Computed values

r2SCAN predicts that monoclinic Mg$_4$HgPbSe$_4$Te$_2$ [Cm, #8] has a K$_0$ of 41 GPa.

rev-vdW-DF2 gives a (11-20)-oriented surface of rhombohedral InGa$_3$BP$_5$ [R3m, #160] (3.8 Å film) an ionisation energy of 5.51 eV.